First-principles data

- ScSn2 in I41/amd: r2SCAN resistivity temperature coefficient α at room temperature 0.35 % per K, specific electrical resistance at 77 K 5.4 uOhm cm, 8 nm wire resistivity at room temperature along the best of three axes 40 uOhm cm, 300 K current-weighted mean free path of conduction electrons 6.1 nm, Drude relaxation time at room temperature 8.5 fs, electron thermal conductivity k_e at room temperature (WF law) 24 W/m·K
- AuBe5-type Cu5Zr: r2SCAN resistivity temperature coefficient α at room temperature 0.36 % per K, specific electrical resistance at 77 K 5.3 uOhm cm, 8 nm wire resistivity at room temperature along the best of three axes 45 uOhm cm, 300 K current-weighted mean free path of conduction electrons 3.7 nm, Drude relaxation time at room temperature 8.5 fs, electron thermal conductivity k_e at room temperature (WF law) 23 W/m·K
- Pt3Ta in Pmmn: r2SCAN resistivity temperature coefficient α at room temperature 0.35 % per K, specific electrical resistance at 77 K 6.2 uOhm cm, 8 nm wire resistivity at room temperature along the best of three axes 40 uOhm cm, 300 K current-weighted mean free path of conduction electrons 6.4 nm, Drude relaxation time at room temperature 10 fs, electron thermal conductivity k_e at room temperature (WF law) 22 W/m·K
- SrRu2As2 in I4/mmm: r2SCAN resistivity temperature coefficient α at room temperature 0.35 % per K, specific electrical resistance at 77 K 6.8 uOhm cm, 8 nm wire resistivity at room temperature along the best of three axes 56 uOhm cm, 300 K current-weighted mean free path of conduction electrons 6.9 nm, Drude relaxation time at room temperature 12 fs, electron thermal conductivity k_e at room temperature (WF law) 20 W/m·K